DFT results

| Compound | Symmetry | System | Functional | Remark | Transition level above the valence band top at +2% biaxial strain in the (001) plane (+1/0) [eV] |
|---|---|---|---|---|---|
| α-quartz silica | P3221, trigonal | complex formed by Ga on the Si site and the Na interstitial (Ga_Si–Na_i), most favourable atomic arrangement for each defect charge | HSE06 | the supercell may bias an open shell's anisotropy; it may have changed its form; not checked against measurements | 0.426 |